Al2GaBP4 [P3m1, no. 156], biaxial ε∥ = +0.5%, (0001) plane / r2SCAN meta-GGA / energy relative to the unstrained cell 0.590 meV/atom / mean in-plane stress, positive in tension 1.063 GPa
Ti3Te2 [I4/mmm] / r2SCAN+rVV10 / density of states within about 0.2 eV of the Fermi level 0.737 states/eV per atom
Co2TaAs2 [P-3m1, no. 164], constrained to the TaCo2P2 lattice / DFT-LDA / computed band gap 0.0 eV
CaSc2Cu3 [P4/mmm] / PET-OMat-S (machine-learned potential) / energy of formation -0.2 eV per atom
HgMgF4 [P4/mmm, no. 123] / BLYP (remark: without LO-TO splitting) / top optical phonon 423 cm⁻¹
Al3NP2 [P63mc, no. 186], at 5 gigapascals / r2SCAN meta-GGA / lowest optical phonon at the zone centre (negative if imaginary) 60.04 cm⁻¹
In3AlAs2P2 [Cmm2] / r2SCAN meta-GGA / volume 26 Å³ per atom
Al3In3P5N [P3m1, no. 156] / PET-MAD-S 1.6 (machine-learned potential) / lowest optical phonon at the zone centre (negative if imaginary) 40.22 cm⁻¹
WMoNb2 [Ama2, no. 40] / vdW-DF3-opt1 (remark: doubtful: it includes the strain energy of another functional's geometry) / energy of mixing from Nb3W and Mo3W in the Pm-3n structure -18.46 meV/atom
Cu3Pt [Cmmm, no. 65] / optPBE-vdW (remark: without LO-TO splitting) / top optical phonon 239 cm⁻¹
orthorhombic Sb2S3, biaxial ε∥ = +4.5%, (001) plane / DFT-LDA / computed band gap 0.7 eV [experimental value: unstrained Sb2S3 (Pnma): band gap = 1.78 eV (298 K, direct)]
Zn3S2Se [P-4m2, no. 115] / r2SCAN meta-GGA (remark: without LO-TO splitting) / top optical phonon 329 cm⁻¹